DFT results

According to mBEEF, ordered In$_{0.5}$Al$_{0.5}$P$_{0.25}$As$_{0.75}$ (space group Cmmm) has a density of states N(E) averaged over approximately E$_F$ ± 0.2 eV of 0.435 states/eV per atom.
At the DFT (PBEsol) level, FeIr$_3$Ni$_2$ (space group Cmmm) (at the lattice parameters of FeCo$_3$Ni$_2$) shows a density of states N(E) averaged over approximately E$_F$ ± 0.2 eV of 0.948 states/eV per atom, a DOS spin polarization near E$_F$ of -3.11 %, a Voigt–Reuss–Hill shear modulus of 270.4 GPa, a Young's modulus E in the Hill approximation of 708.5 GPa, a maximum spin magnetic moment on a single atom of 1.395 μB and a polycrystalline Poisson's ratio ν (Hill average) of 0.310.
According to WC, Ti$_2$TaOs (space group P4/mmm) has a density of states N(E) averaged over approximately E$_F$ ± 0.2 eV of 0.891 states/eV per atom and an average v$_F$ of 3.892 10⁵ m/s.
At the DFT-LDA level, SrMg$_2$AgSi (space group I4mm) shows a density of states N(E) averaged over approximately E$_F$ ± 0.2 eV of 0.394 states/eV per atom.
At the DFT-LDA level, PtPdSi$_2$ (space group P2$_1$/m) ((010) plane strained biaxially by +3.6%) shows a density of states N(E) averaged over approximately E$_F$ ± 0.2 eV of 0.281 states/eV per atom.
According to optB88-vdW+U, ScPt2Zn2 (space group P4/mmm) (on the lattice of LaPt2Zn2) has a density of states N(E) averaged over approximately E$_F$ ± 0.2 eV of 0.562 states/eV per atom.
According to hybrid DFT (HSE06), ZrRhPdCo (space group Pmmm) has a density of states N(E) averaged over approximately E$_F$ ± 0.2 eV of 0.220 states/eV per atom, a DOS spin polarization near E$_F$ of -67.81 % and a maximum spin magnetic moment on a single atom of 1.939 μB.
At the r2SCAN+D3(BJ) level, 1T-SiTe$_2$ (space group P-3m1) (-1.2% [1-100] uniaxial strain) shows a density of states N(E) averaged over approximately E$_F$ ± 0.2 eV of 0.384 states/eV per atom, an average v$_F$ of 5.238 10⁵ m/s, an E$_{strain}$ of 0.607 meV/atom and a longitudinal stress in uniaxial tension (+) or compression (−) of -0.629 GPa.